TiPbO₃ [Amm2] by DD-r²SCANH with spin-orbit coupling => calculated Eg 3.55 eV